tetragonal MnFeNi₆ (P4/mmm) by MACE-MPA-0 (machine-learned potential) (remark: without LO-TO splitting) => highest optical phonon frequency at Γ 265 cm⁻¹
ordered In₀.₅Ga₀.₅S, freestanding sheet, fixed InGaSe₂ cell by PW91 => calculated min. direct gap 1.190 eV
tetragonal Ba₂MnCrO₆ (P4/mmm) by GGA-PBE => volume 12 Å³ per atom
tetragonal LiBS₂ (I4̄2d) by PET-OMat-S+D3(BJ) (machine-learned potential) => bulk elastic modulus 75 GPa
tetragonal FePt₂Ni₉ (P4/mmm), +2% [001] uniaxial strain by GGA-PBE => volume 12 Å³ per atom
tetragonal ordered Sc₀.₅In₀.₅N (P4/mmm) by GGA-PBEsol => lattice parameter a 3.214 Å, cell length c 4.600 Å, volumetric mass density 6.564 g/cm^3, mean nearest-neighbour distance 2.272 Å, shortest In–neighbor distance in the first coordination shell 2.272 Å, longest In bond length in the first coordination shell 2.300 Å
bcc In, -1% [111] uniaxial strain by BLYP => calculated band gap E_g 0.0 eV [lab value: unstrained In (I4/mmm): band gap = 0 eV (a metal, no gap)]
rhombohedral AlBi₂FeO₆ (R3) by GGA-PBE => average electron effective mass 3.22 m_e
tetragonal TiSi₂C₃ (I4̄m2), +2% (001) biaxial strain by GW (G0W0 from PBE) => calculated min. direct gap 1.344 eV
trigonal In₂AlGaN₄ (P3m1), +1.6% [112̄0] uniaxial strain by GGA-PBEsol => ⟨ε_⊥⟩ -0.442 %
monoclinic MnZnSe₂ (C2/m), -2% (001) biaxial strain by PET-OMat-S (machine-learned potential) => ΔE vs. the undeformed cell 6.167 meV per atom, avg. in-plane stress (+ = tension) -2.502 GPa
tetragonal CuCrTe₂ (P4̄m2) by GGA-PBEsol => volume 26 Å³ per atom
trigonal CdZnSSe (P3m1), biaxially strained by +2.4% in the (0001) plane, cell otherwise fixed by Stillinger-Weber (force field) (remark: without LO-TO splitting) => highest optical phonon frequency at Γ 410 cm⁻¹
rhombohedral Li₈TiO₆ (R3̄) by GGA-PBE => volume 8 Å³ per atom
rhombohedral ordered Sc₀.₇₅Ga₀.₂₅N (R3̄m), fixed Sc₃InN₄ cell by PBE0 => calculated min. direct gap 3.472 eV
trigonal HfTa₂C₃ (P3̄m1), -1.2% (0001) biaxial strain by GGA-PBE => lattice parameter a 3.167 Å, cell length c 7.911 Å, volumetric mass density 13.93 g/cm^3, mean nearest-neighbour distance 2.244 Å, shortest Hf–neighbor distance in the first coordination shell 2.294 Å, longest Hf bond length in the first coordination shell 2.294 Å